First-principles data

Task: estimate the HSE06 (relaxed in HSE06) result for an O vacancy in amorphous In-Ga-Zn oxide (In:Ga:Zn = 5:1:6) (162-atom sample no. 2, Fermi level at the conduction band minimum, against ½O2) (remark: a learned potential made the glass; not checked against measurements; corrected for the glass's own relaxation).
Answer: formation plus migration energy for long-range diffusion, from the lowest-energy site, charge state +2 3.13 eV

Task: estimate the LAK on r2SCAN geometries result for an O atom (bonded to 4 In; 2.60 Å from the defect) at interstitial H (charge -1; as a hydroxyl; nearest metals Ga at 2.3 Å, In at 2.6 Å, In at 2.7 Å, Ga at 2.7 Å and In at 2.9 Å) in amorphous In-Ga-Zn oxide (In:Ga:Zn = 2:2:1) (remark: such values missed their lab check; a learned potential made the glass; the structure isn't a minimum in HSE06; metals trap two of the electrons, and in HSE06 such forms are almost never as stable as charge +1).
Answer: C_Q (e²qQ/h) of ¹⁷O 1.45 MHz

Q: What does r²SCAN give for cobalt disilicide (space group Fm-3m) (fluorite phase, (111)[-1-12] shear deformation with the remaining strain components free to relax)?
A: The interatomic distance of the Si-Si neighbours stretched most by the load at 0% strain in shear is 2.656 Å, the interatomic distance of the Si-Si neighbours stretched most by the load at 1.4% strain in shear is 2.685 Å, the interatomic distance of the Si-Si neighbours stretched most by the load at 3.5% strain in shear is 2.730 Å, the interatomic distance of the Si-Si neighbours stretched most by the load at 7% strain in shear is 2.814 Å and the interatomic distance of the Si-Si neighbours stretched most by the load at 10.5% strain in shear is 2.912 Å.

Task: estimate the GGA-PBEsol result for polar orthorhombic (Pca21) Hf0.5Zr0.5O2 with Ge on 6.25% of the cation sites ((111) film at +1% biaxial strain, one quasi-random Hf15Zr15Ge2O64 cell, uniform polarization reversal with the polar and spacer layers swapping roles) (remark: not checked against measurements).
Answer: ΔE between final and initial polarization states, E_final − E_initial, with dopants kept on their original sites 0.1 meV per formula unit and spontaneous polarization P_s (half the switched charge along c) 42.8 μC/cm2

Q: What does r²SCAN give for interstitial F at the Σ9 (221)[1-10] symmetric tilt grain boundary in CsCl-type NiAl (4.06 solute atoms per nm²) (remark: a lower structure may exist)?
A: The minimum F-Al distance is 1.86 Å, the minimum F-Ni distance is 2.36 Å, the net atomic charge of the F solute from Bader analysis is -1.07 e and the Δδ_n (normal expansion, relative to clean GB) is 0.22 Å.

Task: estimate the GGA-PBEsol result for adsorbed Ni cluster of size n = 5 on Ti(0001) (lowest-energy structure found, unreacted with the surface) (remark: the same calculation in r2SCAN+rVV10 missed its lab check; the program warned about an electronic state; the slab's magnetism may be an artefact).
Answer: binding energy per atom relative to isolated adatoms (positive = bound) 0.16 eV, energy to remove one atom from the cluster as an isolated adatom 0.23 eV, formation energy per atom relative to the bulk metal -0.31 eV, cohesive energy per atom of the adsorbed cluster, including its bonding to the surface, vs. free atoms (positive = bound) 5.77 eV and energy to split into supported clusters of 3 and 2 atoms 0.37 eV

Task: estimate the r2SCAN on r2SCAN+rVV10 geometries result for an Al atom (bonded to 2 Cl and C, and to 3 Ir of the surface) of intact adsorbed AlMeCl2 on bare Ir(111) (coverage 0.98 per nm²).
Answer: ground-state Bader charge of Al 2.28 e, Bader charge of Al with the core hole (hole charge included) 1.86 e and screening electrons gained by the adsorbate with the core hole (Bader count, which overstates charge transfer) 1.19

Task: estimate the HSE06 (relaxed in HSE06) result for interstitial oxygen in amorphous indium gallium zinc oxide (In:Ga:Zn = 1:3:2) (peroxide-type site, coordination in charge state 0: O_a (Ga 1.92 Å, Zn 2.12 Å), O_b (Ga 1.89 Å, Zn 2.00 Å)) (remark: a learned potential made the glass; not checked against measurements, and a related check on crystals missed; the RPA puts such levels lower in energy; one site in one model).
Answer: (0/-2) charge transition level below the CBM 1.11 eV

Q: What does HSE06 on r2SCAN geometries give for a Ga atom (bonded to 4 O; 2.84 Å from the defect) at an O vacancy holding one H (charge -1; as H on metal; the missing O was bonded to 3 Ga; nearest metals Ga at 1.1 Å, Ga at 1.6 Å, Ga at 2.5 Å, Ga at 3.1 Å and Ga at 3.4 Å) in amorphous Ga2O3 (remark: such values missed their lab check; a learned potential made the glass; metals trap two of the electrons, and in HSE06 such forms are almost never as stable as charge +1)?
A: The nuclear quadrupole coupling constant C_Q of ⁷¹Ga is -20.5 MHz.

Task: estimate the HSE result for substitutional manganese on the zinc site (Mn_Zn) in zinc oxide (remark: this method missed its lab check on levels).
Answer: zero-phonon transition energy for electron capture by the q = +1 defect 1.43 eV, structural relaxation energy after a defect of charge +1 captures an electron 1.29 eV, mean phonon energy ħω for electron capture at q = +1 71 meV, lower limit of the Huang-Rhys parameter for electron capture at q = +1 18.3 and classical energy barrier to non-radiative electron capture by the defect in charge state +1 0.00 eV

Q: What does HISS give for Nb on Si's site in diamond cubic Si (space group Fd-3m) (net spin 1 μB at charge 0 and 2 μB at charge -1) (remark: such barriers missed their lab check, and real ones can be far lower)?
A: The classical barrier for electron capture at charge state 0 (configuration-coordinate diagram) is 2.05 eV and the activation barrier for capture of an electron at charge 0, Marcus model is 2.09 eV.

Task: estimate the transition-state theory on r2SCAN+rVV10 result for the reaction Hf(NMe2)4 → Hf(NMe2)3* + NMe2* (Hf(NMe2)4 = tetrakis(dimethylamido)hafnium) at a full inhibitor layer of methanethiol (bound by MeSH → CH3S* + ½ H2; 6.3 per nm²) on clean Ru(0001) (10 Pa gas pressure, 1.57 nm² cell) (remark: not checked against measurements; an unconfirmed saddle; the inhibitors move aside, over an unknown barrier; the product can fall back, so it assumes a further step that takes 1 s; with estimated vibrations).
Answer: log10(r_net / s⁻¹) per site at 150 °C, competing reactions neglected -30.4, log10(r_net / s⁻¹) per site at 250 °C, competing reactions neglected -28.5 and log10(r_net / s⁻¹) per site at 350 °C, competing reactions neglected -27.1